gallium nitride (GaN), Li–S complex (Li_{Ga}–S_{N}), charge -1, atom: Li with 3 N at 1.96 to 1.97 Å and 1 S at 2.22 Å, part of the defect | r²SCAN | ground-state Bader charge of Li: 0.82 e
the reaction HBr* → Br* + H* on Si-terminated Mo3Si(110) precovered with 7.4 Br per nm², 1.35 nm² cell | r2SCAN+rVV10//rev-vdW-DF2 (remark: not checked against measurements) | reaction energy relative to isolated adsorbed species, without coadsorbate interactions: -0.17 eV
amorphous Si3N4 with 4.3 NH2 and 4.3 NH per nm², etch step (*N)2(*NH)SiF + HF(g) + HF(g) → (*N)2SiF2 + *NH2 + HF(g) (HF breaking the Si-N back bond (to *NH), with a second HF as the proton's relay), at the Si that starts bonded to F at 1.61, N at 1.70, N at 1.78 and N at 1.82 Å, whose 1.70 Å bond breaks, 1.16 nm² cell | r2SCAN+rVV10 (remark: its edge-sharing tetrahedra may be unusually reactive; one patch of a glass that a learned potential made; one site of one small amorphous model; the path runs on past a lower adduct; the surface is metastable, as it has a lower form) | new Si-F bond length in the product: 1.65 Å | new N-H bond length in the product: 1.00 Å
Ru(10-10) with 1.1 F/nm² on the terrace, etch step *RuF4 + *F → RuF5(g) (the Ru is an adatom, and takes F from the terrace), surface area of 0.92 nm² per cell | rev-vdW-DF2//r2SCAN+rVV10 (remark: not checked against measurements; its electronic state is in doubt; other bonds change too; r2SCAN+rVV10's magnetism here may be an artefact) | surface reaction energy before product desorption: 0.02 eV
zinc blende AlN with B on 4.17% of the cation sites and Lu on 4.17% of the cation sites, stress-free, one quasi-random Al44B2Lu2N48 cell | r²SCAN (remark: not checked against measurements) | ΔE vs. wurtzite (B4): 54.1 meV per formula unit
adsorbed Al(CH3O)(CH3) on the Al-terminated ZrAl3(110) slab in the D0₂₃ structure | rev-vdW-DF2 | shortest Al-Zr distance (adsorbate Al, surface Zr): 2.82 Å | minimum Al-Al bond length between adsorbate and surface: 2.87 Å | shortest O-Al distance (adsorbate O, surface Al): 1.88 Å | adsorbate Al–C bond length: 1.97 Å | adsorbate Al–O bond length: 1.87 Å | adsorbate C–O bond length: 1.44 Å
SiH3Cl adsorbed on (100)-oriented, Co/Si-terminated CoSi after prior adsorption of 3.4 CH2CHCH2 per nm², in-plane cell area 1.17 nm² | r2SCAN+rVV10//rev-vdW-DF2 (remark: the same calculation in rev-vdW-DF2 missed its lab check on clean surfaces; the layer rearranges into a higher form than its reference, and a lower one may exist; it may split as it lands; the slab's lower magnetic state isn't used) | adsorption energy ΔE_ads (exothermic negative): -1.17 eV | change in adsorption energy relative to the clean surface (positive = weaker binding): 0.62 eV
TiSi2 in Fddd, K migration by the vacancy mechanism, on Si's site, paired with a vacancy of Si, axes a < b < c | r²SCAN | Bader charge of K in the lowest-energy configuration: 0.50 e | local magnetic moment on K in the most stable configuration: 0 μ_B | ground-state relaxation volume: 12.1 Å^3 | closest K-Ti contact in the lowest-energy structure: 2.50 Å | closest K-Si contact in the lowest-energy structure: 2.82 Å
Ge(100)-(2×1):H with H–Ge–Ge–H dimers, F atom (bonded to Ge of the surface; F-surface Ge 1.80 Å) of reacted XeF2 (split into Xe (with no bond to the surface) and 2 × F (on Ge)), surface coverage 0.78 nm⁻² | r2SCAN+rVV10 (remark: other products may be lower) | vertical distance above the highest heavy atom of the adsorbate-free surface: 0.1 Å
bare (100)-oriented copper surface, N atom (in FN; bonded to F, and to 4 Cu of the surface) of reacted NF3 (split into FN (on Cu) and 2 × F (on Cu)), surface coverage 0.99 nm⁻² | r2SCAN ΔSCF on r2SCAN+rVV10 geometries (remark: not checked against measurements; other products may be lower) | E_B(N 1s) + Φ(adsorbate-free surface) − E_B(N 1s of N bonded to 3 F in gas-phase NF3): -11.35 eV | N 1s binding-energy shift excluding final-state relaxation, with the pre-adsorption surface work function added (reference: N bonded to 3 F in gas-phase NF3): -5.72 eV | final-state (FS) term of the N 1s CLS (ref. N bound to 3 F in NF3 gas, adsorbate-free surface WF added): -5.63 eV
titanium carbide (TiC) in Fm-3m, No. 225, Ti-site Na | RPBE on r2SCAN geometries (remark: not checked against measurements) | dissolution energy of Na with elemental bulk Na and Ti as reference states: 7.62 eV
an O vacancy near the interface of SiO2 on Si0.5Ge0.5(001) strained to Si, 5.7 Å into the amorphous SiO2 from interface 1, total charge 0, reaction: Si-Si + H2 → Si-H + H-Si | HISS (remark: one path at one site in one model; not checked against measurements) | apparent activation energy relative to the separated neutral site and gas-phase H2: 2.37 eV | E_FS − E(site⁰) − E(H2, gas): -1.64 eV
F/Rh(100) with 0.9 F atoms nm⁻² adsorbed on the originally clean surface, removal of one surface atom as Rh(g), surface area of 1.15 nm² per cell | rev-vdW-DF2//r2SCAN+rVV10 (remark: not checked against measurements; an upper bound) | E_rem, lowest value among the sites found, any ligands sourced from the surface: 6.67 eV
monoclinic zirconia, Sc–H complex (Sc_{Zr}–H_{i}), charge +1, spin 1/2, about C1 symmetry, nucleus: O with 1 H at 1.85 Å, 2 Zr at 2.07 to 2.20 Å and 1 Sc at 2.11 Å, 2.68 Å from the atom with the most spin | r2SCAN on HSE06 geometries (remark: a lower, rearranged state exists; in a test radical the isotropic part was over 25% off the all-electron value) | a_iso(¹⁷O): -20.1 MHz | uniaxial hyperfine constant b of the oxygen-17 nucleus (A∥ = a + 2b): -16.8 MHz
HCl adsorbed on Si-terminated MnP-structured RhSi(011) (b < a < c) precovered with 8.8 Cl nm⁻², in-plane cell area 1.58 nm² | rev-vdW-DF2 (remark: this method missed its lab check on clean surfaces; it binds differently on the clean surface) | change in adsorption energy relative to the clean surface (positive = weaker binding): 0.11 eV
Si0.5Ge0.5(100)-(2×1), with one H on each dimer atom, then modified (added O: 0.8 per nm²), recoil ejection of SiH from the surface, kick along the outward normal to the group SiH as a whole, which has 1 Si-Si, 1 Si-Ge and 1 Si-O bonds to the surface and whose Si lies 1.38 Å below the highest atom, 1.22 nm² cell at 0 K, one trajectory after a recoil of 11.85 eV | r2SCAN molecular dynamics | E_k of SiH normal to the surface (t = 6.12 fs): 10.48 eV | E_k of SiH normal to the surface (t = 12.2 fs): 7.74 eV | E_k of SiH normal to the surface (t = 20.71 fs): 4.84 eV | E_k of SiH normal to the surface (t = 29.8 fs): 3.19 eV | E_k of SiH normal to the surface (t = 42.01 fs): 2.04 eV | E_k of SiH normal to the surface (t = 57.04 fs): 1.46 eV
amorphous In-Ga-Zn oxide (In:Ga:Zn = 10:1:1), In atom (neighbours O at 1.98, 1.99, 2.08 and 2.10 Å; nearest metal In at 3.20 Å; 5.45 Å from the defect) at an O vacancy holding one H (charge 0; as H on metal; the missing O was bonded to 2 In and 1 Ga; nearest metals Ga at 2.1 Å, In at 2.4 Å, In at 2.8 Å, In at 3.2 Å and In at 3.5 Å) | LAK on r2SCAN geometries (remark: a learned potential made the glass; it may ionize in a larger cell; this form is never the stable one in HSE06) | local s spin magnetization inside the PAW sphere: 0.002 electrons | p-projected spin density integrated over the atomic PAW sphere: -0.002 electrons | net spin of d character in the atom's projector augmented-wave sphere: 0.000 electrons
low-cristobalite SiO2(101) (single-silanol coverage: 4.9 nm⁻²), band of the bend of CH bonded to two C and Hf (mixed with the C-C stretch of CH bonded to two C and Hf; the 4th highest in wavenumber of 6 such; 4 modes per cell) at the reacting site after the step O-H* + HfCp2Cl2 → O-Hf(C5H5)2Cl* + HCl, in-plane cell area of 1.6 nm² | r2SCAN+rVV10 (remark: such values missed their lab check in r2SCAN+rVV10; the product may have lower forms) | intensity-weighted mean harmonic frequency: 1036 cm-1 | harmonic frequency with H replaced by D: 788 cm-1
bare InP(110), surface In atom (bonded to 2 P, and to O of the adsorbate; 0.6 Å below the adsorbate-free surface's top heavy atom) beside reacted RuO4 (split into O3Ru (on In and P) and O (on In and P)), coverage 0.68 per nm² | r2SCAN ΔSCF on r2SCAN+rVV10 geometries (remark: its lab check passed, but had no case like this; its calibration, in a metal, may not carry over; other products may be lower) | In 3d5/2 BE (vs. E_vac of the adsorbate-free surface, one-point calibration to experiment): 450.05 eV
non-crystalline AlN, reaction Al-N + H2S → Al-SH + H-N of one molecule with one Al-N bond, one typical site: 1.97 Å bond, attacked Al with 4 N neighbors, leaving N with 4 Al neighbors, angles to the bond 89°, 107° and 112° | PBE0-D3(BJ) on r2SCAN+rVV10 geometries (remark: a learned potential made the glass; the molecule falls apart with no barrier) | theoretical E_g(Γ) of the product cell: 3.36 eV
bare 2×1-reconstructed diamond(100), dimers symmetric, following chlorine adsorption to 7.9 × 10¹⁴ cm⁻², removal of one surface atom as CCl4(g), surface area of 1.01 nm² per cell | HSE06//r2SCAN+rVV10 (remark: not checked against measurements; an upper bound; r2SCAN+rVV10's magnetism here may be an artefact) | E_rem, lowest value among the sites found, any ligands sourced from the surface: 9.30 eV
polar orthorhombic (Pca21) HfO2 with La on 6.25% of the cation sites and compensating vacancies on 1.56% of the O sites, (111) film at -2% biaxial strain, one quasi-random Hf30La2O63 cell, lowest unconstrained path found for polarization reversal in 32 formula units | r2SCAN+rVV10 (remark: not checked against measurements) | activation barrier for ferroelectric switching: 45.5 meV per formula unit
amorphous InZnO_x (In/Zn = 1/5), Zn atom (bonded to 4 O; 3.05 Å from the defect) at an O vacancy holding one H (charge -1; as H on metal; the missing O was bonded to 1 In and 3 Zn; nearest metals Zn at 1.8 Å, Zn at 2.0 Å, Zn at 2.2 Å, In at 2.7 Å and Zn at 3.0 Å) | r²SCAN (remark: such values missed their lab check; a learned potential made the glass; it may ionize in a larger cell; metals trap two of the electrons, and in HSE06 such forms are almost never as stable as charge +1; includes a lasting rearrangement of the glass) | C_Q (e²qQ/h) of ⁶⁷Zn: 28.2 MHz | EFG asymmetry parameter η: 0.79
bare W(110) facet, reaction AlMe* → Al* + Me* (further dissociation; following AlMe3 → AlMe2* + Me* and then AlMe2* → AlMe* + Me*; the grafted Al is bonded to four W of the surface), A = 1.13 nm² per surface cell | transition-state theory on rev-vdW-DF2//r2SCAN+rVV10 (remark: not checked against measurements) | log10[k(100 °C)/s⁻¹]: 2.2 | log10[k(200 °C)/s⁻¹]: 4.0 | log10[k(300 °C)/s⁻¹]: 5.3 | log10[k(400 °C)/s⁻¹]: 6.1
bare Ir(111), band of the Mo-O stretch of O bonded to Mo (one mode per cell) at the reacting site after the step MoO2Cl* → MoO2* + Cl* (earlier: MoO2Cl2 dissociates at its bond to Cl), 1.0 nm² cell | GGA-PBEsol (remark: not checked against measurements; the product may have lower forms) | I_IR per cell (E ⊥ surface): 80 km/mol
hydroxylated (0001)-oriented wurtzite ZnO surface with 5.6 × 10¹⁴ bridging OH/cm², band of the rock of CH3 bonded to Si (the 3rd highest in wavenumber of 3 such; one mode per cell) at the reacting site after the step O-H* + SiMe3(NMe2) → O-SiMe3* + HNMe2, in-plane cell area of 1.1 nm² | GGA-PBEsol (remark: not checked against measurements; the slab has an unscreened polarization field; the product may have lower forms; rough, from few k-points) | total in-plane IR intensity per cell (both components added): 11 km/mol
amorphous In-Zn oxide (In:Zn = 5:1), O atom (neighbours In at 2.08 Å (which has 5 O), In at 2.14 Å (6 O), In at 2.21 Å (6 O), In at 2.30 Å (6 O)), defect-free, quenched sample 5 | HSE06 ΔSCF on r2SCAN geometries (remark: not checked against measurements; a learned potential made the glass) | O 1s core-level binding energy shift relative to the O average in the defect-free film: 0.22 eV
fluorinated monoclinic HfO2(-111), with 18.3 F per nm², one impact of a neutral 25 eV Ar atom, incident at 75° from the normal, on a line that passes 0.66 Å from F 1.8 Å above the top and 1.29 Å from F 1.0 Å above the top, slab at 0 K, depths below the host's highest atom, negative above it | r2SCAN molecular dynamics (remark: one trajectory, not a mean) | E_kin of the projectile at 1.2 fs: 25.02 eV | E_kin of the projectile at 7.1 fs: 24.98 eV | E_kin of the projectile at 13 fs: 24.87 eV | E_kin of the projectile at 18.9 fs: 24.77 eV | E_kin of the projectile at 24.9 fs: 24.83 eV | E_kin of the projectile at 30.8 fs: 24.92 eV
MoSi2 in I4/mmm, cleavage through a sheet of interstitial B in the (001) plane, C11b structure, 2.44 B per nm² or 1 per 4 primitive cells of the plane, neutral cell, cut between atomic planes 1.33 Å apart, with Si outermost on both sides | PBEsol on rescaled r2SCAN geometries (remark: not checked against measurements) | change in the work of rigid separation from the pure host value, per boron atom: -1.76 eV | critical stress σ_c for rigid cleavage, estimated at the r²SCAN peak-stress opening: 32.7 GPa | relative change in peak traction compared with the pure crystal, estimated at the r2SCAN peak opening: -8.6 %
gaseous Zn(SH), name: (sulfanyl)zinc | binary-encounter-Bethe (BEB) theory on Hartree-Fock orbitals with an ωB97M-V threshold (remark: this method missed its lab check) | peak electron-impact total ionization cross section (TICS): 7.45 Å²
amorphous In-Ga-Zn-O (In:Ga:Zn = 2:3:1), 24 In atoms, non-defective cell, melt-quench realization 3 | r2SCAN with semicore states (remark: such values missed their lab check, which had only other elements; a learned potential made the glass) | mean absolute ¹¹⁵In quadrupolar coupling constant C_Q over all sites: 224 MHz | ⟨abs(C_Q)⟩ of ¹¹⁵In over the 3 sites with 5 In–O bonds each: 329 MHz | ⟨abs(C_Q)⟩ of ¹¹⁵In over the 19 sites with 6 In–O bonds each: 194 MHz
h-boron nitride in P63/mmc, No. 194, C–Mg complex (C_{B}–Mg_{B}), at the measured lattice, charge 0, atom: Mg with 4 N at 1.88 to 2.20 Å, part of the defect | PBEsol ΔSCF on r2SCAN geometries (remark: such values missed their lab check, which had only other elements; the frozen core may make Mg's shifts 10 to 20% too large) | Mg 2p core-level binding energy shift relative to substitutional Mg on the B site in charge state -1: 1.29 eV